First-principles data

Compound, Symmetry, System, Theory, Remark, Cd 3d core-level shift relative to the perfect crystal [eV]
zinc blende CdTe, "F-43m, cubic", "Sb_Cd, charge +1, atom: Cd with 4 Te at 2.82 to 2.89 Å, 4.7 Å from the defect", PBEsol ΔSCF on r2SCAN geometries, "such values missed their lab check, which had only other elements", 0.27